First-principles data

| Compound | Space group | Case | Functional | Remark | Result |
|---|---|---|---|---|---|
| Heusler TiFe2Sn | - | (110) slab, d_slab = 8.4 Å | WC | doubtful: it includes the strain energy of another functional's geometry | surface energy 2.28 J m⁻² |
| Cu3Pt | Pm-3m | (111) slab, d_slab = 8.5 Å | PBEsol | doubtful: the k-mesh, or the interpolation on it, may be too coarse | E_vac − E_F 5.11 eV |